With LDA, we obtain for pyrite-type ruthenium diselenide (remark: doubtful: it includes the strain energy of another functional's geometry) a formation energy of -0.49 eV/atom. As measured, RuSe2 (Pa-3) has a formation enthalpy of -38.6 kcal/mol (298 K).

With PBEsol, we obtain for tetragonal Zr2CoAl8 (P4/mmm) a formation energy of -0.50 eV/atom.

With RPA@r2SCAN, we obtain for tetragonal ZrVGe (P4/nmm) a formation energy of -0.75 eV/atom.

With LDA, we obtain for orthorhombic TaCu2 (Fmmm) a formation energy of 0.10 eV/atom.

Calculations on Ba3BN3 (P4/mmm) with r2SCAN+SOC yield a formation energy of -1.01 eV/atom.

With MACE-MPA-0 (machine-learned potential), we obtain for rhombohedral InCu3O2 (R-3m) a formation energy of -0.53 eV/atom.

Calculations on cubic Ba2AuP (Fm-3m) with r2SCAN yield a formation energy of -1.06 eV/atom.

Calculations on hexagonal TiRhAl (P6_3/mmc) with r2SCAN+rVV10 yield a formation energy of -0.82 eV/atom.

Calculations on trigonal arsenic selenide (P-3m1) with rev-vdW-DF2 yield a formation energy of -0.13 eV/atom. In the lab, As2Se3 (phase not stated) shows a formation enthalpy of -0.212 eV/atom (298 K).

Calculations on Ti2PtIrCu2Al2 (P-4m2) with HSE06 (remark: doubtful: it includes the strain energy of another functional's geometry) yield a formation energy of -0.81 eV/atom.

With PBEsol, we obtain for Sr2MgBi2 (Cmc21) a formation energy of -0.81 eV/atom.

With HSE06, we obtain for trigonal ZrTiO2 (P321) a formation energy of -2.70 eV/atom.

With HSE06, we obtain for rhombohedral V2GeO (R3m) (remark: doubtful: the cell isn't fully relaxed) a formation energy of -0.97 eV/atom.

Calculations on orthorhombic W3NbC4 (Cmm2) with mBEEF yield a formation energy of -0.10 eV/atom.

With PET-OMAD-S (machine-learned potential), we obtain for Sc6Os3RuAu2 (I4mm) a formation energy of -0.59 eV/atom.

With PBEsol, we obtain for LiAgAl2S4 (I-42m) a formation energy of -1.01 eV/atom.

Calculations on monoclinic Rb2CaSnO4 (P2/m) with PBEsol yield a formation energy of -1.95 eV/atom.

Calculations on orthorhombic Bi4Te3O4 (Amm2) with r2SCAN yield a formation energy of -0.75 eV/atom.

Calculations on rhombohedral B7N6Sb (R3m) with LDA (remark: doubtful: it includes the strain energy of another functional's geometry) yield a formation energy of -0.95 eV/atom.

Calculations on hexagonal HfTiCN (P-6m2) with HSE06 (remark: doubtful: it includes the strain energy of another functional's geometry) yield a formation energy of -1.20 eV/atom.

Calculations on orthorhombic Y2ZrIn2 (Immm) with r2SCAN yield a formation energy of -0.41 eV/atom.

Calculations on PbSiO4 (P2221) with r2SCAN yield a formation energy of -1.75 eV/atom.

With vdW-DF-cx, we obtain for tetragonal Ti2Ge (I4/mmm) (remark: doubtful: it includes the strain energy of another functional's geometry) a formation energy of -0.63 eV/atom.

With HSE06, we obtain for rhombohedral BaSrPBr (R3m) a formation energy of -1.73 eV/atom.

Calculations on orthorhombic MnFeSi8 (Cmmm) with HSE06 (remark: doubtful) yield a formation energy of 0.14 eV/atom.

With AM05, we obtain for monoclinic Li2LuBiTe4 (P2/m) a formation energy of -0.85 eV/atom.

Calculations on orthorhombic MgHg2O3 (Pmm2) with r2SCAN yield a formation energy of -1.09 eV/atom.

With r2SCAN, we obtain for cubic Cu4InSn (F-43m) a formation energy of 0.04 eV/atom.

With PET-MAD-S 1.6 (machine-learned potential), we obtain for trigonal Hf2CN4 (P-3m1) a formation energy of -1.33 eV/atom.

With r2SCAN, we obtain for InGaB3As5 (Cm) a formation energy of -0.02 eV/atom.

With r2SCAN, we obtain for tetragonal Pd3NiSi2 (P-4m2) a formation energy of -0.53 eV/atom.

With SevenNet-0 (machine-learned potential), we obtain for tetragonal YV2Sn2 (I4/mmm) a formation energy of -0.16 eV/atom.